First-principles data

At the r2SCAN level, Ir3Co5 in I-4m2 shows an atomic volume of 12.5 Å^3/atom.
According to HSE06, the (010) facet of Tl2Cu2HfSe4 in C2/m (t_film = 3.8 Å) has a calculated Eg^dir of 2.084 eV.